Simulation summary

formula, symmetry, method, remark, result
film of cubic Cr3Si(111) on hexagonal AlN(0001)A, -, r2SCAN+rVV10 with HSE06 band edges, this method failed a lab check: a barrier's change between two metals on one substrate, Schottky barrier Φn 2.73 eV; Schottky barrier Φp 2.91 eV
interface between Rh(001) and Zr-terminated orthorhombic perovskite-type CaZrO3(010), -, r2SCAN+rVV10, -, interfacial distance 2.04 angstrom
LiPd4Zn8, "I4/mmm, no. 139", r²SCAN, -, K0 90 GPa
interface between W(110) and ilmenite-type MgTiO3(0001), -, r2SCAN+rVV10, -, interfacial distance 1.93 angstrom
P63/mcm Sc5Si3(0001) on P63/mmc Re(0001), -, r2SCAN+rVV10, -, work of interfacial separation 3.98 J/m²; shortest interatomic distance across the interface 2.47 angstrom; V_CPD -0.835 eV
WS2/SnS2 bilayer, -, r2SCAN+rVV10, -, interlayer adhesion energy 15.0 meV/Å²; interlayer distance 3.41 angstrom; interfacial dipole 0.00948 eV
InGa2N3, "Cmc21, no. 36", r2SCAN+rVV10, -, cell volume per atom 12.5 Å^3/atom
monoclinic BiVO4(010) with an orthorhombic BaI2(100) overlayer, -, r2SCAN+rVV10 with HSE06 band edges, -, VBO (BaI2 relative to BiVO4) 1.29 eV; CBO (BaI2 relative to BiVO4) 2.05 eV
cubic RhSi(100) on a tetragonal ZnP2(001) substrate, -, r2SCAN+rVV10, -, shortest interatomic distance across the interface 2.33 angstrom; interfacial dipole 0.410 eV
MgAl2Se4/PbI2 bilayer, -, r2SCAN+rVV10 with HSE06 band edges, -, CBO (MgAl2Se4 relative to PbI2) 0.996 eV
interface between Ni(001) and B-type pentoxide-type Nb2O5(100), -, r2SCAN+rVV10 with HSE06 band edges, -, Schottky barrier Φn 0.446 eV
cubic GaAs(110) with an orthorhombic LaScO3(100) overlayer, -, r2SCAN+rVV10 with HSE06 band edges, -, VBO (LaScO3 relative to GaAs) -3.25 eV; CBO (LaScO3 relative to GaAs) 1.29 eV